Computed values

* HNMe2 on bare ZrN(100), adsorbed as the whole molecule, 0.73 per square nanometre: vdW-DF2 closest bonding distance of adsorbate N to surface Zr 2.56 Å